Computed values

Within harmonic transition-state theory on optB88-vdW//rev-vdW-DF2, the reaction Mo((CH3)3CNH)((CH3)3CN)(NH)* → Mo((CH3)3CN)2(NH)* + H* on Mo/N-terminated β-Mo2N(001) (remark: the same calculation in rev-vdW-DF2 missed its lab check on barriers) is found to have a log10 of the rate constant of the forward reaction in s⁻¹ at 200 °C of 3.6, a log10 of the rate constant of the forward reaction in s⁻¹ at 300 °C of 5.3, a log10 of the rate constant of the forward reaction in s⁻¹ at 400 °C of 6.5 and a log10(k_rev/s⁻¹) at 300 °C, per site at unit coverages of 2.0.
The reaction O-SiMe2(NMe2)* + NH2 → O-SiMe(NMe2)(CH2)* + NH3 (hydrogen abstraction by a radical; following O-H* + SiMe2(NMe2)2 → O-SiMe2(NMe2)* + HNMe2; the grafted Si is bonded to one O of the surface) on SiO2(101) surface (α-cristobalite) bearing 4.9 OH/nm² as single silanols (1.63 nm² cell) was studied in transition-state theory on r²SCAN+rVV10 (remark: not checked against measurements; depends on whether the radical takes a hydrogen bond), where its log10 r (r in s⁻¹ per free site), from the gas phase at 1 Torr and 100 °C equals 1.6, its log10 r (r in s⁻¹ per free site), from the gas phase at 1 Torr and 200 °C equals 2.0, its log10 r (r in s⁻¹ per free site), from the gas phase at 1 Torr and 300 °C equals 2.3, its log10 r (r in s⁻¹ per free site), from the gas phase at 1 Torr and 400 °C equals 2.5, its log₁₀ of the first-order rate constant for reaction from the adsorbed state, in s⁻¹, at 100 °C equals 8.4 and its log₁₀ of the first-order rate constant for reaction from the adsorbed state, in s⁻¹, at 200 °C equals 9.1.
A Ti-for-Ga substitution in cubic GaAs was studied in DD-RSH-CAM (remark: this method missed its lab check on levels), where its zero-phonon transition energy for hole capture by the q = -1 defect equals 1.19 eV, its reorganisation energy λ for hole capture by a centre of charge -1 equals 0.12 eV, its mean phonon energy of the q → q + 1 hole-capture transition with q = -1 equals 27 meV, its lower bound on the Huang–Rhys factor S for hole capture in charge state -1 equals 4.4, its classical barrier ΔE_b for non-radiative hole capture in the -1 charge state equals 2.42 eV and its PL band maximum ħω_max for radiative capture of a VBM hole in charge state -1 equals 1.07 eV.
Within transition-state theory on rev-vdW-DF2//r²SCAN+rVV10, the reaction GeH2* → GeH* + H* (decomposition of an adsorbed fragment; the group's H moves to a surface Si atom that is two bonds from its site) bridging the two atoms of one dimer (Si and Si) on otherwise clean Si(001)-2×1 (2.36 nm² cell) (remark: r2SCAN+rVV10 missed its lab check on barriers; the path was followed in a higher electronic state) is found to have a decadic logarithm of the kinetic constant for passing over the barrier, k in s⁻¹, at 400 °C of 8.3, a decadic logarithm of the kinetic constant for passing over the barrier, k in s⁻¹, at 600 °C of 9.4, a decadic logarithm of the kinetic constant for passing over the barrier, k in s⁻¹, at 800 °C of 10.0 and a decadic logarithm of the kinetic constant for passing over the barrier, k in s⁻¹, at 1000 °C of 10.5.
polar orthorhombic HfO2 (space group 29) with cation-site Mg at 3.12% and compensating O vacancies on 1.56% of the O sublattice ((111) film at -1% biaxial strain, one quasi-random Hf31MgO63 cell, single domain, axis 1 the long one and 3 along the polarization as counted from fluorite) was studied in r²SCAN+rVV10 (remark: not checked against measurements), where its effective d33 of a film clamped by its substrate, along the film normal equals -2.03 pm/V.
Within r2SCAN, polar orthorhombic Hf0.5Zr0.5O2 (space group 29) with cation-site Er at 12.5% and compensating O vacancies on 3.12% of the O sublattice (stress-free, one quasi-random Hf14Zr14Er4O62 cell, single domain, axis 1 the long one and 3 along the polarization as counted from fluorite) (remark: not checked against measurements) is found to have a 31 component of the piezoelectric strain tensor d of 1.4 pm/V, a 32 component of the piezoelectric strain tensor d of -3.2 pm/V, a 15 component of the piezoelectric strain tensor d of 3.0 pm/V and a 24 component of the piezoelectric strain tensor d of 9.8 pm/V.
Within LAK on r²SCAN geometries, a Zn atom (bonded to 4 O; 2.50 Å from the defect) at interstitial H (charge +1; as a hydroxyl; nearest metals Zn at 2.5 Å, Zn at 2.5 Å, Zn at 2.6 Å, Zn at 2.7 Å and Zn at 2.8 Å) in amorphous indium zinc oxide with an atomic In:Zn ratio of 1:5 (remark: such values missed their lab check; a learned potential made the glass; includes a lasting rearrangement of the glass) is found to have a ⁶⁷Zn quadrupolar coupling constant C_Q of 14.4 MHz.
Within r2SCAN, a Zn atom (bonded to 4 O; to 5 O without the defect; 2.04 Å from the defect) at an O vacancy holding one H (charge -1; as H on metal; the missing O was bonded to 1 Ga and 3 Zn; nearest metals Zn at 1.5 Å, Zn at 1.6 Å, Zn at 1.8 Å, Zn at 2.0 Å and Zn at 3.3 Å) in amorphous Ga-Zn oxide (Ga:Zn = 1:2) (remark: such values missed their lab check; a learned potential made the glass; metals trap two of the electrons, and in HSE06 such forms are almost never as stable as charge +1) is found to have a ⁶⁷Zn quadrupolar coupling constant C_Q of 16.0 MHz and an electric-field-gradient (EFG) asymmetry η of 0.62.
Within r²SCAN+rVV10, butanal adsorbed on hydroxylated anatase TiO2(001), with 4.7 terminal OH per nm² (coverage 0.78 per nm², intact) (remark: not checked against measurements; the real surface's reconstruction is left out; at best metastable, as a reacted form is lower in r2SCAN+rVV10; a bond of the surface opens) is found to have an adsorption energy, negative when adsorption is favourable of -0.85 eV.
A surface Mo atom (bonded to 10 Mo, and to Cl and Al of the adsorbate; 0.1 Å above the adsorbate-free surface's top heavy atom) beside intact adsorbed AlCl3 on bare Mo(110) (coverage 0.89 per nm²) was studied in PBEsol ΔSCF on r²SCAN+rVV10 geometries (remark: its lab check passed, but had no case like this; at best metastable, as a reacted form is lower), where its molybdenum 3d5/2 electron binding energy below the Fermi level after calibration against a single experimental peak equals 227.87 eV and its Mo 3d5/2 CLS relative to the substrate component equals -0.02 eV.
an isolated pair of neutral Al and Sn atoms (lowest electronic state found, head-on collision, by centre-of-mass energy) was studied in scalar-relativistic r²SCAN (remark: not checked against measurements; the basis may hold a barely bound electron too tightly), where its minimum internuclear distance at a collision energy of 3000 eV equals 0.3624 Å.
Within HSE06 on r²SCAN+rVV10 geometries, an unsupported 6-cation-layer ZrO2 (100) slab cleaved from the monoclinic P21/c phase (with 2 HF taken up on each face per 28 Å² cell) (remark: not checked against measurements; sensitive to the arrangement of H; the k-mesh can miss a band edge) is found to have a mean electron affinity χ of the two faces, referenced to the bulk conduction band minimum of 3.53 eV.
the gas-phase bond fission of SnH2Br2 yielding SnH2Br + Br was studied in ωB97M-V//ωB97X-D3(BJ) (remark: not checked against measurements), where its dissociation energy at 0 K equals 3.24 eV.
An O atom (bonded to 3 In at 2.09 to 2.10 Å) in amorphous 10:1:1 indium-gallium-zinc oxide (defect-free, quenched sample 2) was studied in r2SCAN (remark: such values missed their lab check; a learned potential made the glass), where its ¹⁷O quadrupolar coupling constant C_Q equals 4.04 MHz and its electric-field-gradient (EFG) asymmetry η equals 0.43.
Within ωB97X-D3(BJ), gaseous (CF3)2CO⁺ (doublet, cation of: hexafluoroacetone) is found to have a highest Hirshfeld spin population among the carbon atoms of 0.13 and a Hirshfeld spin on O of 0.41.
the second transition state in the aqueous cleavage of the Si-C bond of Si(OH)3-CH2SiH3 (a cluster model of SiC or SiCO) by OH⁻ (no further explicit waters, etchant at 1 mol/L, associative path; at this point: Si-C breaks and H transfer) was studied in B3LYP-D4/C-PCM, where its Si-C bond distance (bond to the leaving group) equals 2.844 Å and its magnitude of the unstable-mode frequency equals 210 cm⁻¹.
wurtzite Al0.75Sc0.25N(0001) sandwiched between short-circuited Zr-terminated ZrB2(0001) electrodes (8 cation planes thick, ordered alloy with zigzag chains of the rarer cation, AlB2-type ZrB2 strained to fit the film, abrupt single-domain model) was studied in LDA on r²SCAN+rVV10 geometries (remark: the same calculation in r2SCAN+rVV10 missed its lab check; carriers spilled into the film in r2SCAN+rVV10, so barriers and fields reflect a pinned band edge, not the interface; includes any change in the interface's bonding), where its n-type SBH difference between polarization states (away from minus toward the electrode) equals -1.73 eV.
The Zr–vacancy pair moving on the In sublattice in cubic In2O3 (path: the lowest for long-range travel, charge -2) was studied in PBEsol (remark: not checked against measurements), where its activation energy for migration equals 2.59 eV.
Within HSE06 on r²SCAN geometries, a Ga atom (bonded to 4 O; 3.36 Å from the defect) at an O vacancy (charge 0; the missing O was bonded to 2 In and 1 Ga; nearest metals In at 1.5 Å, Ga at 1.9 Å, Zn at 3.0 Å, In at 3.1 Å and Ga at 3.4 Å) in amorphous InGaZnO4 of low density (4.75 g/cm³) (remark: such values missed their lab check; a learned potential made the glass; includes a lasting rearrangement of the glass) is found to have a ⁷¹Ga quadrupolar coupling constant C_Q of -16.1 MHz.
Within ωB97X-D3(BJ), an intermediate of the gas-phase ligand exchange Mo(CH2CHCH2)Cp(CO)2 + AlCl3 → Mo(CH2CHCH2)Cl(CO)2 + AlCpCl2 (singlet, with both the old and the new bonds) is found to have a S − S(separated reactants) at 298 K and 1 bar of -181.6 J/(mol K), a Mo–Cl bond length (additional bond between the reactants) of 2.66 Å, a Mo-Cl MBO (additional reactant–reactant bond) of 0.40 and a net Hirshfeld charge on the first reactant moiety of 0.10 e.
H at an interstitial site in cubic BN (in its lowest form at each charge) was studied in DD-r²SCAN (remark: not checked against measurements), where its Ω_rel at q = 0 equals 5.1 Å^3, its formation energy sensitivity to equibiaxial tensile strain in the (001) plane for the defect with charge 0, ∂E_form/∂ε equals -206 meV/%, its strain derivative of the defect formation energy for uniaxial stress along [110] (tensile strain positive), charge state 0, minimum over defect orientations equals -191 meV/% and its highest slope of formation energy vs. tensile strain among defect orientations, uniaxial stress along [110], charge 0 equals -17 meV/%.
Within HISS, an O vacancy near the interface of SiO2 on 4H-SiC(1-100) (0.3 Å into the amorphous SiO2 from interface 2, at a site bonded to 2 Si) (remark: one site in one model; a metastable level in HSE06; the same calculation in HSE06 missed its lab check) is found to have a position of the +2/+1 charge transition level relative to the valence-band maximum of 4H-SiC of 0.60 eV and a position of the +1/0 charge transition level relative to the valence-band maximum of 4H-SiC of 0.39 eV.
Within HSE06, defect complex of an oxygen vacancy and an added sulfur atom near the a-HfO2/a-InGaZnO4 heterointerface (0.8 Å into the amorphous InGaZnO4 from interface 1) (remark: one site in one model; one charge is only metastable; the glass itself may hold the carrier; includes a wider rearrangement of the stack; this method missed its lab check) is found to have a (+2/+1) charge transition level above the VBM of amorphous InGaZnO4 of 3.41 eV.
Within transition-state theory on RPBE with PBEsol's prefactor, a single Cu adatom at a close-packed step on Cu(100) with 50% Ru in the edge row, at every other site (remark: the same calculation in r2SCAN+rVV10 missed its lab check on barriers; the added element's arrangement is assumed) is found to have a hopping rate per path for step descent at 25 °C of 840 s⁻¹, a hopping rate per path for step descent at 100 °C of 73000 s⁻¹, a hopping rate per path for step descent at 250 °C of 1.2e+07 s⁻¹ and a hopping rate per path for step descent at 400 °C of 2e+08 s⁻¹.